Calculated properties

With r2SCAN meta-GGA, we obtain for Pt$_{2}$Mg$_{3}$Ge$_{3}$ in Cmcm a L* of 77, an a* of 2, a b* of 2 and a CIELAB chroma of 3.
Calculations on Ga$_{3}$Au$_{2}$La$_{2}$ in C2/m with r2SCAN meta-GGA yield a L* of 81, an a* of -2, a b* of 5 and a CIELAB chroma of 6.
With r2SCAN meta-GGA, we obtain for Zn$_{2}$Ni$_{6}$CN in P4/mmm a L* of 74, an a* of -6, a b* of 14 and a CIELAB chroma of 15.
Calculations on RhOsLaB$_{2}$ in F222 with r2SCAN meta-GGA yield a L* of 75, an a* of 0.00, a b* of 0.00 and a CIELAB chroma of 0.00.
Calculations on Pd2Cu2Zn3 in C2/m with r2SCAN meta-GGA yield a L* of 86, an a* of 1, a b* of 12 and a CIELAB chroma of 12.
With r2SCAN meta-GGA, we obtain for BiRu$_{2}$La$_{5}$ in I4/mcm a L* of 76, an a* of -1, a b* of 3 and a CIELAB chroma of 3.
Calculations on Rh$_{2}$B in Fdd2 with r2SCAN meta-GGA yield a L* of 81, an a* of 0.00, a b* of 8 and a CIELAB chroma of 8.
With r2SCAN meta-GGA, we obtain for InZn$_{7}$Sr$_{2}$ in P$\bar{4}$m2 a L* of 87, an a* of -8, a b* of 11 and a CIELAB chroma of 13.
With r2SCAN meta-GGA, we obtain for Sn$_{6}$Ag$_{6}$Ba in Immm a L* of 86, an a* of -1, a b* of 1 and a CIELAB chroma of 1.
With r2SCAN meta-GGA, we obtain for ZrYSi$_{2}$ in Amm2 a L* of 72, an a* of 1, a b* of -2 and a CIELAB chroma of 2.
Calculations on Ga$_{8}$Ag$_{2}$Cu in Immm with r2SCAN meta-GGA yield a L* of 92, an a* of 0.00, a b* of 0.00 and a CIELAB chroma of 0.00.
Calculations on Au$_{4}$SrSb in F$\bar{4}$3m with r2SCAN meta-GGA yield a L* of 76, an a* of 7, a b* of -6 and a CIELAB chroma of 9.